Formula & Space group & System & Method & VBM depth below vacuum [eV] \\
\hline
CuPt-ordered Ga$_{0.5}$Al$_{0.5}$As & #160 & (11$\bar{2}$0) slab, slab thickness = 12.2 Å & DFT-PBE & 5.13 \\